DFT results

Sc₅Ga₃ in C2/m, no. 12, Hf substitutional on Sc (HfSc) (site 3 of 4), 1 in 20 by PET-OMat-S (machine-learned potential) → substitutional energy 0.3 eV
MgVO₃ in Cmcm, no. 63, Mo substitutional on vanadium (Mo_V), 1 in 6 by GGA-PBEsol → substitutional energy 2.7 eV
Bi₂Sb₂Ga₂Te₉ in C2/m, no. 12, nanosheet, 2 layers by rVV10 → cleaving energy 0.5 J/m2
NaZn₇O₈ in P-4m2, no. 115, far pair by GGA-PBEsol (remark: doubtful) → pair binding energy (negative = bound) 0.203 eV
AuF₂ in Cmce, no. 64 by vdW-DF → density of electronic states g(E) within roughly 0.4 eV on either side of the Fermi level 0.502 states/eV per atom
Na₅H₄F in R-3m, no. 166, neutral Na self-interstitial (Naᵢ), 30-atom cell, from the pure elements by GGA-PBEsol → energy of formation 3.1 eV
Ti₂Co₅Ag₃ in P3m1, no. 156, Cd substitutional on Ag (CdAg) (site 1 of 3), 11.1% Cd by PBEsol+DMFT → maximum PM-phase persistent d-shell moment 1.351 Bohr magnetons, largest instantaneous d-electron local moment 1.766 Bohr magnetons
ZrNbFe₂Co₂ in Imm2, no. 44 by GGA-PBEsol → calculated Eg 0.0 eV
Sc₃ZrO in Cm, no. 8, neutral O vacancy (VO) (next to 6 Sc), 30-atom cell by GGA-PBEsol → density of electronic states g(E) within roughly 0.4 eV on either side of the Fermi level 1.121 states/eV per atom
MgY₂Ni₉ in R3m, no. 160 by HSE → E_form -0.4 eV atom⁻¹
Pb₈S₃SeTe₄ in R-3m, no. 166, neutral Pb vacancy (VPb) (next to 3 S and 3 Te), 32-atom cell, from the pure elements by SG4 (remark: doubtful: it includes the strain energy of another functional's geometry) → energy of formation 2.3 eV
AuO in I4₁/a, no. 88, F substitutional on O (FO), 1 in 16 by HSE (remark: doubtful: the k-mesh, or the interpolation on it, may be too coarse) → substitutional energy 0.1 eV
AgCuCdSiS₄ in I-4, no. 82, Sb substitutional on Cd (SbCd), 1 in 4 by HSEsol (remark: doubtful) → total spin magnetic moment of the cell 0.500 Bohr magnetons, largest local spin magnetic moment μ_spin 0.164 Bohr magnetons
Nb2VPd9 in P4/mmm, neutral Nb vacancy, 24-atom cell, from the pure elements by PET-OMat-S (machine-learned potential) → energy of formation 1.0 eV
D019 Ti₃Al, Mo substitutional on Ti (MoTi), 1 in 18 by TM → substitutional energy 0.2 eV
Ag₂BiO₃ in Pnn2, no. 34, Zn substitutional on Ag (ZnAg) (3-fold site), 1 in 8 by SOGGA (remark: doubtful: it includes the strain energy of another functional's geometry) → substitutional energy -1.8 eV
Mg₄Ni₂PdCu in C2/m, no. 12 by HSE12 (remark: doubtful: it includes the strain energy of another functional's geometry) → Mg₄Pd₃Cu–Mg₄Ni₃Cu mixing energy (R-3m endmembers as reference) 8.893 meV per atom
W7MoN8 in P2 by r²SCAN → unit-cell parameter a 5.696 Å, unit-cell edge length b 4.941 Å, c 6.450 Å
Cs₂SbOF₅ (100) surface in I4mm, no. 107, 12.6 Å film by PBEsol+D3(BJ) → valence band maximum below the vacuum level 5.7 eV
Sr2La2O5 in Cmce by r2SCAN+D3(BJ)-ATM → electron effective mass 1.31 m_0
CdZnS2 in Pmn21, (110) surface, 13.7 Å film by rev-vdW-DF2 → EA 4.3 eV
Mg₂TeCl₂ in R-3m, no. 166, Bi substitutional on Te (BiTe), 1 in 7 by sX-LDA (remark: doubtful: a missing or small moment may come from starting with too little spin, or none) → calculated width of the largest electronic gap close to EF 0.900 eV, total spin magnetic moment of the cell 0.000 Bohr magnetons, largest local spin magnetic moment μ_spin 0.000 Bohr magnetons
Mg₃Ag₂Ga₄Al₂ (10-10) surface in P-3m1, no. 164, 7.6 Å film by vdW-DF-cx → density of electronic states g(E) within roughly 0.2 eV on either side of the Fermi level 0.387 states/eV per atom
Ag₅Cu (110) surface in P4/mmm, no. 123, 8.1 Å film by GGA-PBEsol → E_surf 1.2 J/m2
Cr2Ga2Se5S in Cm by optB88-vdW → net magnetic moment μ 0.6 Bohr magnetons per atom
TaAuAl in P4/nmm, no. 129 by GGA-PBEsol → elastic constant C33 241.2 GPa, elastic constant C44 53.79 GPa, Poisson's ratio (Voigt–Reuss–Hill average) 0.350, longitudinal acoustic velocity (polycrystalline average) 4.088 km/s, transverse wave speed cT in a polycrystalline solid 1.965 km/s, ΘD (elastic) 256.9 K
Ba3V2O8 in R-3m, Ir substituting for V, 1 in 8 by PBE0 (remark: doubtful) → calculated width of the largest electronic gap close to EF 3.742 eV [experiment: undoped Ba3V2O8 (rhombohedral, R-3m): optical gap = 4.0 eV (fundamental absorption boundary, optical absorption)]
WMo₂S₃Te₃ in Cm, no. 8 by optPBE-vdW → hole effective mass (harmonic mean over directions) 0.975 m_0
Li₆S₂Se in I4/mmm, no. 139 by GGA-PBEsol → incompressibility 40 GPa
HfTiO₄ in Pnc2, no. 30, Pd substitutional on Ti (PdTi), 1 in 4 by PBEsol+DMFT → maximum PM-phase persistent d-shell moment 0.040 Bohr magnetons, largest instantaneous d-electron local moment 1.102 Bohr magnetons
RuTlF₆ (11-20) surface in R-3m, no. 166, 7.7 Å film by r²SCAN → net magnetic moment μ 0.4 Bohr magnetons per atom
ZrSnSe4 in P2/c, sheet, 1 layer by HSE06+D3 → calculated direct band gap 1.409 eV